* ML arsenene contacted by TiC(100): r2SCAN+rVV10 with HSE06 band edges (remark: this method failed a lab check: a barrier's change between two contacts, against spectra) electron barrier 0.706 eV, hole barrier 1.399 eV